## orthorhombic Li5O6Rb [Imm2, No. 44]
MACE-MPA-0 (machine-learned potential) results
remark: doubtful: the cell and its end members may not have kept one structure
RbO–LiO mixing energy (Immm endmembers as reference): 84.02 meV atom⁻¹

## Nb4GeC2Sb [P-6m2]
PET-OMAD-S (machine-learned potential) results
incompressibility: 176 GPa